Simulation summary

| compound | symmetry | functional | ΔE_f [eV atom⁻¹] |
|---|---|---|---|
| monoclinic Pd3Te2 | #11 | r²SCAN | -0.31 |
| CsPt2Cd3 | P6/mmm | r²SCAN | -0.28 |